RbKPtH₂ [#160] was studied in MACE-MPA-0+D3(BJ) (machine-learned potential), where its formation energy equals -0.27 eV per atom.
Within optB88-vdW, Hf₂Sn [#65] is found to have a formation energy of -0.23 eV per atom.
Y₅Co₄Cu [#123] was studied in HSE06, where its formation energy equals -0.33 eV per atom.
Ba₄MgSe₅ [#166] was studied in mBEEF, where its formation energy equals -2.05 eV per atom.